Relaxed structures from a DFT study of interstitial Cu in Al4Sb3As (P-43m)

They can include metastable forms and reference structures, such as a clean host or a free molecule. Learned potentials proposed many of the starting structures, and made any amorphous part.

A periodic cell (Al48As12CuSb36, charge -1), relaxed in r2SCAN+rVV10:
97
Lattice="6.0351 12.0703 6.0351 6.0351 6.0351 -12.0703 -6.0351 12.0703 -6.0351" pbc="T T T"
Al 1.452 16.658 -13.523
As 0.013 12.074 -12.079
Sb -3.013 15.09 -12.074
Sb 3.025 15.094 -12.07
As 0.005 18.11 -12.076
Sb 3.027 21.125 -12.082
Al 4.589 10.621 -10.627
Al 1.457 13.521 -10.627
Al 4.616 16.646 -10.627
Al -1.441 16.661 -10.627
Al 1.456 19.562 -10.628
Al 4.59 22.696 -10.626
Sb 6.045 9.049 -9.063
Sb 0.005 9.055 -9.057
Sb 3.025 12.075 -9.055
Sb 0.009 15.092 -9.057
Sb 3.042 18.106 -9.079
Sb 6.049 21.126 -9.064
Sb 3.02 24.152 -9.061
Sb 6.033 27.165 -9.061
Sb 6.034 15.074 -9.046
Al 4.587 7.488 -7.49
Al 1.454 10.625 -7.486
Al 7.493 10.616 -7.496
Al -1.446 13.524 -7.489
Al 4.582 13.52 -7.465
Al 1.466 16.678 -7.509
Al 7.485 16.653 -7.489
Al 4.596 19.56 -7.496
Al 1.453 22.7 -7.493
Al 7.493 22.692 -7.491
Al 4.593 25.592 -7.49
As 0.037 18.129 -6.078
As 0.002 6.038 -6.034
Sb 3.02 9.056 -6.033
As 0.003 12.072 -6.04
As 6.019 12.083 -6.022
Sb -3.016 15.09 -6.03
Sb 3.009 15.101 -6.045
Sb 9.038 15.071 -6.038
As 6.04 18.108 -6.041
Sb 3.036 21.14 -6.045
Sb 9.062 21.119 -6.047
Al 1.453 7.485 -4.587
Al -1.447 10.624 -4.592
Al 4.578 10.647 -4.591
Al -4.597 13.503 -4.606
Al 1.449 13.526 -4.59
Al 7.46 13.518 -4.585
Al 10.612 16.641 -4.611
Al -1.429 16.672 -4.61
Al 4.587 16.662 -4.593
Al 1.466 19.559 -4.621
Al 7.491 19.555 -4.593
Al 4.599 22.705 -4.591
Cu -2.991 15.051 -3.062
Sb -3.012 6.04 -3.022
Sb 3.025 6.037 -3.021
Sb 0.008 9.06 -3.022
Sb 6.036 9.072 -3.039
Sb -3.016 12.077 -3.023
Sb 3.004 12.069 -3.011
Sb -0.006 15.095 -3.023
Sb 6.037 15.101 -3.013
Sb -3.011 18.097 -3.03
Sb 3.019 18.115 -3.027
Sb 9.062 18.101 -3.029
Sb 0.008 21.107 -3.043
Sb 3.017 24.138 -3.018
Al 1.452 4.588 -1.452
Al -1.443 7.491 -1.452
Al 4.614 7.489 -1.471
Al 4.583 13.523 -1.452
Al 1.453 16.663 -1.455
Al -1.448 19.557 -1.459
Al 4.589 19.555 -1.452
Al 1.435 22.676 -1.469
Al 1.459 10.61 -1.431
Al -1.439 13.515 -1.449
Al 7.489 16.667 -1.447
As 0.002 6.036 -0.004
Sb 3.039 9.038 -0.01
As 0.026 12.049 0.012
As 6.038 12.074 -0.005
Sb 3.016 15.091 0.001
As 0.003 18.11 -0.005
Sb 3.019 21.129 -0.013
Al 1.455 7.487 1.444
Al 4.591 10.619 1.441
Al 1.457 13.505 1.445
Al 7.486 13.521 1.447
Al 4.589 16.657 1.446
Al 1.452 19.56 1.443
Sb 3.018 12.064 3.009
Sb 6.033 15.087 3.017
Al 4.584 13.499 4.574
As 6.014 12.036 6.003

A periodic cell (Al48As12CuSb36, atomic moments summing to 0.3 μB), relaxed in r2SCAN+rVV10:
97
Lattice="6.0351 12.0703 6.0351 6.0351 6.0351 -12.0703 -6.0351 12.0703 -6.0351" pbc="T T T"
Sb 0.003 15.092 -15.09
Al 1.442 16.663 -13.514
As 0.007 12.071 -12.075
Sb 3.018 15.092 -12.076
As -0.005 18.103 -12.067
Sb 3.029 21.124 -12.079
Al 4.586 10.628 -10.632
Al 1.452 13.518 -10.628
Al 4.596 16.647 -10.623
Al -1.452 16.651 -10.623
Al 1.447 19.553 -10.63
Al 4.596 22.699 -10.622
Sb 3.024 6.036 -9.058
Sb 6.042 9.051 -9.066
Sb -3.015 12.072 -9.053
Sb 3.019 12.069 -9.055
Sb 0.002 15.085 -9.056
Sb 6.037 15.081 -9.05
Sb 3.027 18.109 -9.066
Sb 6.043 21.124 -9.058
Sb 3.02 24.142 -9.056
Al 4.592 7.481 -7.483
Al 1.451 10.615 -7.491
Al 7.481 10.624 -7.482
Al -1.443 13.516 -7.483
Al 4.584 13.518 -7.478
Al 1.459 16.66 -7.499
Al 7.483 16.656 -7.485
Al 4.593 19.556 -7.488
Al 1.451 22.694 -7.486
Al 7.488 22.693 -7.486
Al 4.592 25.589 -7.487
As 0.026 18.122 -6.065
As 0.002 6.035 -6.036
Sb 3.019 9.05 -6.039
Sb -3.016 9.054 -6.039
As 0.007 12.067 -6.043
As 6.024 12.078 -6.025
Sb -3.021 15.089 -6.03
Sb 3.016 15.091 -6.038
Sb 9.046 15.078 -6.039
As 6.036 18.105 -6.037
Sb 3.027 21.13 -6.041
Sb 9.056 21.122 -6.04
Al 1.448 7.483 -4.589
Al -1.44 10.624 -4.599
Al 4.581 10.628 -4.591
Al -4.611 13.492 -4.615
Al 1.446 13.517 -4.595
Al 7.476 13.518 -4.584
Al 10.615 16.645 -4.595
Al -1.427 16.675 -4.611
Al 4.589 16.658 -4.588
Al 1.461 19.556 -4.6
Al 7.486 19.553 -4.591
Al 4.593 22.698 -4.591
Cu -2.99 15.029 -3.062
Sb 0.001 3.018 -3.019
Sb -3.015 6.035 -3.022
Sb 3.019 6.035 -3.02
Sb -0.001 9.056 -3.023
Sb 6.04 9.061 -3.03
Sb -3.016 12.074 -3.024
Sb 3.012 12.072 -3.018
Sb -0.007 15.09 -3.017
Sb 6.037 15.092 -3.016
Sb -3.013 18.097 -3.025
Sb 3.019 18.107 -3.02
Sb 0.002 21.113 -3.03
Sb 6.035 21.12 -3.023
Al 1.442 4.593 -1.451
Al -1.45 7.486 -1.454
Al 4.597 7.489 -1.462
Al 4.587 13.521 -1.45
Al 1.447 22.68 -1.462
Al 1.457 10.61 -1.447
Al -1.428 13.496 -1.432
Al 1.45 16.664 -1.445
Al 7.486 16.661 -1.449
Al -1.443 19.553 -1.449
Al 4.589 19.553 -1.448
As -0.001 6.038 -0.005
Sb 3.027 9.046 -0.002
As 0.024 12.046 0.016
As 6.038 12.072 -0.004
Sb 3.017 15.09 -0.001
Sb 9.053 15.085 -0.006
As 0.004 18.108 -0.001
Al 1.446 7.484 1.441
Al 4.592 10.622 1.443
Al 1.457 13.514 1.45
Al 7.485 13.519 1.447
Al 4.59 16.658 1.445
Al 1.452 19.557 1.448
Sb 3.018 12.063 3.013
Al 4.581 13.513 4.575
As 6.013 12.041 6.007

A periodic cell (Al24As6CuSb18, charge -1), relaxed in r2SCAN+rVV10:
49
Lattice="-6.0351 -6.0351 6.0351 -6.0351 6.0351 6.0351 -6.0351 0 -12.0703" pbc="T T T"
Al -10.617 -1.389 -7.481
Al -7.464 1.412 -7.51
Sb -9.051 -2.952 -6.037
As -6.013 0.007 -6.047
Sb -9.046 2.941 -6.037
Al -10.594 -4.617 -4.614
Al -7.484 -1.389 -4.597
Al -10.633 1.411 -4.575
Al -4.581 1.445 -4.585
Sb -12.06 -3.016 -3.034
Sb -6.041 -3.006 -3.042
Sb -9.051 0.003 -2.988
Sb -3.015 -0.02 -3.032
Sb -12.071 3.021 -3.015
Sb -6.053 3.014 -3.041
Al -4.593 -1.455 -1.455
Al -10.622 -1.455 -1.441
Al -16.591 -1.398 -1.406
Al -13.541 1.43 -1.441
Al -7.466 1.455 -1.436
Al -10.62 4.577 -1.43
Sb -9.049 -3.019 0.009
Cu -15.062 0.018 0.007
As -12.037 0.003 0.001
As -6.037 -0.009 0.002
As -0.041 0.008 -0.011
Sb -9.032 3.014 0.013
Al -13.562 -1.422 1.42
Al -4.604 1.455 1.438
Al -7.482 -1.455 1.454
Al -10.602 1.449 1.453
Al -7.452 4.56 1.457
Sb -6.028 -3.006 3.034
Sb -9.057 -0.013 3.028
Sb -3.014 -0.001 2.977
Sb -5.996 3.026 3.048
Sb -15.088 0.005 3.078
Al -7.509 -4.582 4.572
Al -10.645 -1.469 4.581
Al -13.495 1.471 4.606
Al -7.485 1.456 4.576
Sb -9.071 -3.022 6.022
As -12.073 -0.005 6.034
As -6.056 0.011 6.034
Sb -9.058 3.018 6.019
Al -7.476 -1.459 7.455
Al -10.644 1.469 7.458
Al -7.48 4.58 7.465
Sb -9.045 0.007 8.979

A periodic cell (Al24As6CuSb18, charge -1), relaxed in r2SCAN+rVV10 with forces of up to 0.12 eV/Å left:
49
Lattice="-6.0351 -6.0351 6.0351 -6.0351 6.0351 6.0351 -6.0351 0 -12.0703" pbc="T T T"
Sb -8.895 -0.005 -9
Al -10.509 -1.473 -7.513
Al -7.393 1.487 -7.451
As -12.032 -6.003 -5.997
Sb -9.007 -3.052 -6
As -5.978 0.008 -6.014
Sb -9.025 3.038 -6.045
Al -7.442 -1.448 -4.588
Al -10.603 1.432 -4.635
Al -4.545 1.474 -4.577
Al -13.434 4.592 -4.562
Al -10.594 -4.581 -4.534
Sb -12.025 -2.971 -3.007
Sb -15.015 0.02 -3.025
Sb -9.036 0.006 -3.05
Sb -2.993 0.041 -2.992
Sb -11.999 2.998 -3.014
Al -4.564 -1.436 -1.487
Al -7.478 1.489 -1.515
Al -10.552 -1.454 -1.429
Al -16.61 -1.358 -1.432
Al -13.461 1.455 -1.44
Al -10.573 4.576 -1.423
As -6.046 0.004 -0.15
As -12.028 -0.005 -0.005
Sb -8.997 3.024 0.033
Sb -8.98 -2.98 0.058
Al -10.597 1.443 1.444
Al -13.489 -1.432 1.451
Al -7.358 -1.338 1.483
Al -7.454 4.668 1.465
Al -4.932 1.087 1.809
Sb -12.031 -2.979 3.01
Sb -12.04 3.009 3.003
Sb -6.055 -3.079 3.096
Sb -15.05 0.004 3.05
Sb -9.091 -0.007 3.077
Sb -6.042 3.154 3.084
Cu -6.329 -0.22 3.43
Al -13.49 1.476 4.607
Al -7.542 1.587 4.618
Al -7.545 -4.56 4.718
Al -10.571 -1.507 4.684
As -12.04 0.019 6.029
As -6.063 -0.015 6.019
Sb -9.099 3.087 6.128
Sb -9.211 -3.164 6.254
Al -7.517 -1.498 7.441
Al -10.631 1.428 7.532

A periodic cell (Al24As6CuSb18, charge -1), relaxed in r2SCAN+rVV10 with forces of up to 0.11 eV/Å left:
49
Lattice="-6.0351 -6.0351 6.0351 -6.0351 6.0351 6.0351 -6.0351 0 -12.0703" pbc="T T T"
Al -7.539 1.368 -7.435
Sb -9.116 -2.97 -5.98
As -6.025 -0.025 -6.03
Sb -9.124 2.924 -5.99
As -12.072 6.012 -5.997
Al -7.496 -1.419 -4.584
Al -4.594 1.421 -4.569
Al -10.704 -4.519 -4.483
Al -10.714 1.411 -4.497
Al -13.482 4.521 -4.54
Sb -9.062 -0.014 -2.99
Sb -3.018 -0.046 -3.02
Sb -6.091 2.986 -3.042
Sb -12.18 -2.983 -2.922
Sb -12.223 2.884 -2.87
Al -16.605 -1.437 -1.451
Al -10.595 -1.479 -1.42
Al -4.603 -1.479 -1.449
Al -7.483 1.423 -1.422
Al -10.688 4.516 -1.448
Al -13.722 1.207 -1.239
Sb -9.045 -3.073 0.011
As -11.98 -0.043 0.045
As -6.049 -0.041 0.011
Sb -9.048 3.007 0.003
Cu -15.322 -0.08 0.248
Al -13.561 -1.433 1.391
Al -7.492 -1.493 1.461
Al -10.58 1.434 1.472
Al -4.615 1.419 1.451
Al -7.466 4.536 1.454
Sb -6.037 -3.04 3.042
Sb -9.059 -0.048 3.044
Sb -3.022 -0.04 2.987
Sb -12.085 2.997 3
Sb -6.036 2.98 3.048
Sb -15.145 -0.036 3.069
Al -7.488 -4.632 4.595
Al -10.66 -1.513 4.574
Al -4.603 -1.415 4.602
Al -13.512 1.415 4.582
Al -7.503 1.419 4.604
Sb -9.083 -3.074 6.014
As -12.084 -0.04 6.021
Sb -9.053 3.019 6.032
As -6.065 -0.013 6.057
Al -7.515 -1.484 7.442
Al -10.663 1.46 7.432
Sb -9.091 -0.023 8.94

A periodic cell (Al48As12CuSb36, atomic moments summing to 0.3 μB), relaxed in r2SCAN+rVV10:
97
Lattice="6.0351 12.0703 6.0351 6.0351 6.0351 -12.0703 -6.0351 12.0703 -6.0351" pbc="T T T"
Sb 0.009 15.084 -15.093
Al 1.454 16.658 -13.526
Sb 3.034 9.058 -12.075
Sb 3.028 15.086 -12.077
As 0.006 18.103 -12.077
Sb 3.025 21.118 -12.07
Al 4.596 10.63 -10.626
Al 1.454 13.518 -10.633
Al -1.441 16.656 -10.632
Al 4.595 16.66 -10.629
Al 1.453 19.55 -10.629
Al 4.589 22.701 -10.63
Sb 6.038 9.047 -9.057
Sb 3.018 12.069 -9.055
Sb 0.006 15.079 -9.053
Sb 6.043 15.087 -9.056
Sb 3.03 18.105 -9.054
Sb 0.01 21.123 -9.057
Sb 6.039 21.132 -9.063
Sb 3.023 24.139 -9.055
Al 4.59 7.479 -7.49
Al 1.449 10.605 -7.506
Al 7.495 10.617 -7.495
Al -1.448 13.51 -7.493
Al 4.601 13.51 -7.494
Al 1.445 16.67 -7.489
Al 7.511 16.658 -7.511
Al 4.609 19.556 -7.502
Al 1.472 22.682 -7.492
Al 7.494 22.693 -7.493
Al 4.598 25.585 -7.493
As -0.013 12.032 -6.064
As 6.079 18.115 -6.076
As 0.005 6.041 -6.034
Sb 3.025 9.055 -6.04
As 6.05 12.064 -6.046
Sb -3.008 15.082 -6.041
Sb 3.028 15.084 -6.04
Sb 9.061 15.088 -6.043
As 0.002 18.112 -6.039
Sb 3.038 21.107 -6.047
As 6.045 24.135 -6.043
Sb 3.023 27.148 -6.045
Al 1.457 7.489 -4.592
Al -1.457 10.606 -4.602
Al 4.603 10.625 -4.6
Al -4.583 13.516 -4.595
Al 1.419 13.491 -4.624
Al 7.496 13.513 -4.601
Al -1.442 16.661 -4.596
Al 4.619 16.695 -4.619
Al 10.631 16.656 -4.595
Al 1.454 19.559 -4.596
Al 7.501 19.557 -4.609
Al 4.595 22.69 -4.598
Cu 3.176 14.923 -3.187
Sb -3.009 6.038 -3.026
Sb 3.025 6.03 -3.025
Sb 0.006 9.054 -3.024
Sb -3.01 12.063 -3.028
Sb 3.021 12.069 -3.021
Sb 0.012 15.074 -3.028
Sb 6.042 15.084 -3.026
Sb -3.007 18.106 -3.024
Sb 3.034 18.104 -3.032
Sb 9.056 18.1 -3.029
Sb 0.001 21.105 -3.01
Sb 6.045 21.107 -3.039
Sb 3.025 24.134 -3.025
Al 1.453 4.588 -1.454
Al -1.438 7.483 -1.454
Al 4.592 7.485 -1.46
Al -1.449 13.515 -1.455
Al 1.476 16.645 -1.474
Al 4.597 19.558 -1.455
Al 1.453 22.688 -1.457
Al 1.444 10.622 -1.442
Al 4.621 13.493 -1.423
Al 7.488 16.67 -1.444
Al -1.443 19.543 -1.441
As 0.01 6.036 -0.005
Sb 3.032 9.053 -0.004
As 6.067 12.036 0.008
As 0.006 12.077 -0.001
Sb 3.033 15.072 -0.006
As 0.007 18.09 -0.006
Sb 3.012 21.106 -0.006
As 0.008 24.136 -0.008
Al 1.455 7.487 1.441
Al 7.494 13.511 1.442
Al 4.598 16.66 1.445
Al 1.441 19.545 1.439
Al 4.605 10.613 1.452
Al 1.453 13.519 1.452
Sb 3.04 12.068 3.002
Sb 6.047 15.08 3.009
Al 4.596 13.518 4.581

A periodic cell (Al24As6CuSb18, atomic moments summing to 0.3 μB), relaxed in r2SCAN+rVV10:
49
Lattice="-6.0351 -6.0351 6.0351 -6.0351 6.0351 6.0351 -6.0351 0 -12.0703" pbc="T T T"
Al -7.457 -1.409 -10.624
Sb -9.03 0.023 -9.037
Al -10.61 -1.422 -7.481
Al -7.48 1.497 -7.467
As -6.026 0.023 -6.056
Sb -9.043 -2.999 -6.048
As -12.041 0.043 -6.04
Sb -8.963 3.102 -5.97
Al -10.633 -4.556 -4.616
Al -13.478 -1.408 -4.59
Al -7.478 -1.411 -4.619
Al -4.588 1.435 -4.587
Al -10.581 1.499 -4.615
Sb -12.063 -3 -3.027
Sb -6.037 -2.963 -3.011
Sb -9.039 0.025 -3.035
Sb -2.985 0.02 -3.033
Sb -12.049 3.041 -3.041
Sb -6.013 3.004 -2.998
Al -10.617 -1.414 -1.483
Al -13.523 1.488 -1.493
Al -10.619 4.606 -1.454
Al -7.57 -4.508 -1.419
Al -16.604 -1.446 -1.427
Al -4.564 -1.401 -1.445
Al -7.481 1.449 -1.438
As -12.051 0.051 -0.073
Sb -9.093 -2.943 0.047
As -18.083 0.01 -0.019
As -6.018 0.032 0.006
Sb -9.038 3.051 -0.003
Al -7.452 -1.418 1.447
Al -10.624 1.449 1.416
Al -7.455 4.609 1.432
Al -13.394 -1.312 1.527
Al -4.571 1.459 1.468
Sb -6.017 -2.994 3.014
Sb -15.109 0.049 3.017
Sb -9.015 0.024 3.04
Sb -6 3.056 3.017
Cu -11.777 0.334 3.389
Al -7.449 -4.575 4.58
Al -10.565 -1.505 4.617
Al -7.45 1.505 4.602
As -12.062 0.04 6.01
Sb -9.034 3.063 6.037
Sb -8.992 -3.031 6.078
Al -10.605 1.487 7.465
Sb -9.053 0.017 9.028

A periodic cell (Al24As6CuSb18, atomic moments summing to 0.3 μB), relaxed in r2SCAN+rVV10 with forces of up to 0.14 eV/Å left:
49
Lattice="-6.0351 -6.0351 6.0351 -6.0351 6.0351 6.0351 -6.0351 0 -12.0703" pbc="T T T"
Al -7.479 -1.413 -10.595
Sb -9.066 0.002 -9.015
Al -10.644 -1.446 -7.457
Al -7.482 1.441 -7.447
Al -10.626 4.58 -7.445
As -12.065 -6.028 -6.023
Sb -9.062 -3.012 -6.022
As -12.092 0.02 -6.01
As -6.04 0.003 -6.002
Sb -9.035 3.025 -6.008
Al -10.606 -4.599 -4.578
Al -7.496 -1.445 -4.574
Al -10.624 1.467 -4.572
Al -4.614 1.472 -4.554
Al -13.504 -1.537 -4.544
Sb -12.029 -3.051 -2.969
Sb -6.056 -3.023 -3.013
Sb -15.079 -0.006 -2.971
Sb -9.056 0.014 -3.005
Sb -3.035 -0.009 -3.016
Sb -12.07 3.037 -3.005
Al -4.628 -1.431 -1.453
Al -7.469 1.474 -1.455
Al -10.613 -1.434 -1.421
Al -13.492 1.474 -1.418
Al -10.628 4.597 -1.421
Sb -9.069 -3.024 0.017
As -12.083 -0.004 0.015
As -6.061 -0.001 0.006
Sb -9.061 3.01 -0.002
Al -7.491 -1.453 1.442
Al -4.59 1.408 1.446
Al -10.647 1.462 1.437
Al -7.512 4.594 1.439
Al -13.485 -1.472 1.49
Sb -6.052 -3.004 3.039
Sb -15.089 -0.021 3.022
Sb -9.051 0.021 2.986
Sb -5.998 3.06 2.981
Sb -12.001 -2.961 3.1
Al -7.463 1.492 4.508
Al -7.481 -4.623 4.585
Al -13.55 1.456 4.587
Al -10.534 -1.342 4.702
Sb -9.048 3.07 6.037
Sb -9.043 -3.064 6.052
As -12.122 0.024 6.053
Cu -8.637 0.409 6.447
Al -10.664 1.452 7.494

A periodic cell (Al24As6CuSb18, charge +1), relaxed in HSE06:
49
Lattice="-6.0351 -6.0351 6.0351 -6.0351 6.0351 6.0351 -6.0351 0 -12.0703" pbc="T T T"
Al -7.501 1.453 -7.493
Sb -9.064 -3.01 -6.106
As -6.034 0.031 -6.033
Sb -9.052 3.021 -6.04
Al -10.669 -4.611 -4.609
Al -7.468 -1.408 -4.599
Al -10.612 1.458 -4.586
Al -4.573 1.456 -4.566
Cu -8.439 -3.631 -3.64
Sb -12.072 -3.023 -3.023
Sb -15.084 -0.006 -3.017
Sb -9.053 -0.001 -3.016
Sb -3.019 -0.006 -3.014
Sb -12.062 3.026 -3.022
Al -10.611 -1.466 -1.454
Al -13.492 1.427 -1.475
Al -7.484 1.457 -1.455
Al -4.583 -1.389 -1.391
Al -10.664 4.578 -1.404
Sb -9.041 -3.023 0.006
As -12.059 -0.004 -0.007
As -6.056 0.024 0.023
Sb -9.047 3.026 -0.007
Al -13.49 -1.473 1.425
Al -10.59 1.427 1.428
Al -7.481 -1.451 1.463
Al -1.462 -1.457 1.455
Al -4.584 1.46 1.463
Al -7.485 4.577 1.462
Sb -12.062 -3.014 3.024
Sb -6.036 -3.02 3.03
Sb -15.087 -0.064 3.025
Sb -9.049 -0.005 3.024
Sb -3.025 -0.005 3.024
Sb -11.999 3.023 3.029
Sb -6.032 3.021 3.024
Al -7.492 -4.583 4.587
Al -10.608 -1.456 4.59
Al -4.648 -1.39 4.586
Al -13.486 1.425 4.64
Al -7.495 1.467 4.58
Sb -9.052 -3.023 6.04
Sb -9.064 3.023 6.034
As -6.052 6.013 6.021
As -12.047 -0.018 6.06
As -6.06 0.029 6.057
Al -7.493 -1.454 7.483
Al -10.61 1.46 7.5
Al -10.616 -1.452 10.616

A periodic cell (Al24As6CuSb18, net moment 1 μB), relaxed in HSE06 with forces of up to 0.10 eV/Å left:
49
Lattice="-6.0351 -6.0351 6.0351 -6.0351 6.0351 6.0351 -6.0351 0 -12.0703" pbc="T T T"
Sb -9.035 -0.022 -9.052
Al -7.466 1.453 -7.503
As -6.006 0.026 -6.064
Sb -9.047 -3.02 -6.025
Sb -9.032 3.011 -6.043
Al -10.637 -4.624 -4.624
Al -7.447 -1.436 -4.616
Al -10.613 1.453 -4.596
Al -4.569 1.459 -4.603
Cu -9.011 -3.089 -3.073
Sb -12.041 -3.024 -3.045
Sb -15.07 -0.01 -3.013
Sb -9.033 -0.007 -3.033
Sb -3.015 -0.014 -3.038
Sb -12.066 3.015 -3.024
Al -10.6 -1.462 -1.462
Al -7.468 1.453 -1.453
Al -10.612 4.581 -1.458
Al -4.581 -1.445 -1.449
Al -13.505 1.45 -1.444
Sb -9.021 -3.019 -0.017
As -12.054 0.009 -0.01
As -6.015 0.008 -0.005
Sb -9.05 3.011 -0.008
Al -13.489 -1.452 1.428
Al -7.451 -1.444 1.443
Al -10.616 1.443 1.442
Al -4.564 1.434 1.454
Al -7.474 4.559 1.452
Sb -12.053 -3.018 3.009
Sb -6.027 -3.039 3.016
Sb -15.073 -0.002 3.001
Sb -9.049 -0.02 3.004
Sb -12.074 3.013 3.014
Sb -6.028 2.99 3.012
Al -7.478 -4.618 4.574
Al -10.588 -1.48 4.594
Al -4.591 -1.449 4.587
Al -13.486 1.418 4.599
Al -7.489 1.437 4.573
Al -4.573 4.555 4.566
Sb -9.023 -3.043 6.041
As -12.044 -0.049 6.047
As -6.032 0.009 6.025
Sb -9.068 2.994 6.024
As -6.043 5.981 6.002
Al -7.468 -1.44 7.469
Al -10.613 1.418 7.486
Al -7.495 4.555 7.465

A periodic cell (Al24As6CuSb18, charge -1), relaxed in HSE06:
49
Lattice="-6.0351 -6.0351 6.0351 -6.0351 6.0351 6.0351 -6.0351 0 -12.0703" pbc="T T T"
Sb -9.029 -0.021 -9.055
Al -7.453 1.473 -7.517
As -5.99 0.061 -6.079
Sb -9.056 -3.011 -6.018
Sb -9.025 3.013 -6.047
Al -10.643 -4.631 -4.633
Al -13.501 -1.441 -4.595
Al -7.435 -1.428 -4.632
Al -10.604 1.461 -4.589
Al -4.558 1.482 -4.617
Cu -9.011 -3.085 -3.073
Sb -12.029 -3.019 -3.05
Sb -6.051 -3.016 -3.015
Sb -15.067 -0.013 -3.004
Sb -9.031 -0.004 -3.034
Sb -3.02 -0.014 -3.043
Sb -12.067 3.018 -3.02
Al -10.604 -1.459 -1.456
Al -4.585 -1.446 -1.454
Al -7.474 1.461 -1.462
Al -10.607 4.587 -1.463
Al -13.514 1.473 -1.429
Sb -9.012 -3.012 -0.023
As -12.066 0.039 0.005
As -6.016 0.008 -0.007
Sb -9.053 3.011 -0.007
Al -13.493 -1.445 1.432
Al -7.453 -1.443 1.447
Al -4.563 1.425 1.451
Al -10.63 1.464 1.455
Al -7.471 4.547 1.463
Sb -12.048 -3.015 3.005
Sb -6.026 -3.043 3.017
Sb -15.073 -0.002 3.001
Sb -9.054 -0.018 3.007
Sb -6.03 2.975 3.014
Al -7.476 -4.643 4.569
Al -10.578 -1.491 4.603
Al -4.589 -1.448 4.583
Al -13.482 1.414 4.604
Al -7.493 1.427 4.58
Al -4.579 4.543 4.556
Sb -9.009 -3.053 6.041
As -6.031 0.009 6.029
Sb -9.086 2.983 6.027
As -6.056 5.946 5.986
As -12.034 -0.083 6.062
Al -10.618 1.39 7.493
Al -7.507 4.542 7.457

A periodic cell (Al24As6CuSb18, charge +3), relaxed in HSE06:
49
Lattice="-6.0351 -6.0351 6.0351 -6.0351 6.0351 6.0351 -6.0351 0 -12.0703" pbc="T T T"
Sb -9.042 -0.01 -9.042
Al -7.499 1.442 -7.465
As -6.023 -0.001 -6.053
Sb -9.075 -3.05 -6.008
Sb -9.045 3.016 -6.026
Al -10.682 -4.651 -4.613
Al -13.509 -1.397 -4.586
Al -7.455 -1.388 -4.6
Al -4.608 1.441 -4.589
Al -10.634 1.461 -4.607
Sb -12.066 -3.042 -3.014
Cu -9.042 -3.034 -3.031
Sb -15.089 0 -3
Sb -9.053 0.017 -3.016
Sb -3.013 -0.001 -3.03
Sb -12.073 3.007 -3.026
Sb -6.029 3.006 -3.005
Al -16.646 -1.453 -1.448
Al -10.648 -1.389 -1.429
Al -4.59 -1.397 -1.44
Al -13.494 1.442 -1.441
Al -7.469 1.459 -1.425
Al -10.627 4.581 -1.446
Sb -9.03 -3.049 -0.024
As -12.08 -0.001 0.023
As -6.02 0.02 0.003
Sb -9.057 3.013 -0.004
Al -7.444 -1.393 1.448
Al -1.467 -1.449 1.437
Al -10.605 1.444 1.435
Al -13.511 -1.453 1.452
Al -4.583 1.459 1.462
Al -7.492 4.581 1.45
Sb -6.034 -3.042 3.021
Sb -15.087 -0.006 3.021
Sb -9.062 -0.01 3.009
Sb -12.072 2.997 3.017
Sb -6.033 3.006 3.021
Al -7.493 -4.588 4.584
Al -10.599 -1.449 4.602
Al -4.623 -1.393 4.592
Al -13.455 1.386 4.62
Al -7.485 1.459 4.577
As -6.049 0.021 6.035
Sb -9.079 2.996 6.013
As -6.062 5.997 6.007
Sb -9.026 -3.037 6.061
As -12.04 -0.039 6.067
Al -10.61 1.447 7.493

A periodic cell (Al24As6CuSb18, charge +2, net moment 1 μB), relaxed in HSE06:
49
Lattice="-6.0351 -6.0351 6.0351 -6.0351 6.0351 6.0351 -6.0351 0 -12.0703" pbc="T T T"
Sb -9.045 -0.009 -9.042
Al -7.5 1.442 -7.468
Al -10.615 4.575 -7.485
As -6.024 0.005 -6.052
Sb -9.069 -3.036 -6.019
Sb -9.049 3.02 -6.025
Al -10.674 -4.634 -4.611
Al -7.453 -1.41 -4.604
Al -4.604 1.44 -4.581
Al -10.635 1.454 -4.602
Sb -12.072 -3.029 -3.013
Cu -9.038 -3.036 -3.033
Sb -15.087 -0.001 -3.002
Sb -9.053 0.004 -3.016
Sb -3.016 -0.001 -3.028
Sb -12.07 3.015 -3.023
Sb -6.033 3.014 -3.007
Al -10.648 -1.412 -1.427
Al -4.587 -1.414 -1.438
Al -13.498 1.44 -1.449
Al -7.468 1.452 -1.429
Al -10.627 4.577 -1.444
Sb -9.035 -3.036 -0.013
As -12.078 0.004 0.02
As -6.019 0.018 0.007
Sb -9.054 3.017 -0.005
Al -13.51 -1.458 1.45
Al -1.464 -1.457 1.443
Al -10.604 1.443 1.437
Al -7.449 -1.409 1.45
Al -4.579 1.46 1.466
Al -7.489 4.574 1.453
Sb -6.034 -3.032 3.02
Sb -15.087 0.002 3.02
Sb -9.059 -0.007 3.011
Sb -12.066 3.008 3.018
Sb -6.034 3.015 3.02
Al -7.495 -4.585 4.583
Al -10.603 -1.457 4.596
Al -4.619 -1.409 4.59
Al -13.463 1.4 4.618
Al -7.488 1.459 4.574
As -6.049 0.018 6.034
Sb -9.07 3.007 6.02
As -6.059 6.006 6.013
Sb -9.035 -3.027 6.054
As -12.043 -0.03 6.062
Al -7.48 -1.415 7.48
Al -10.608 1.45 7.494
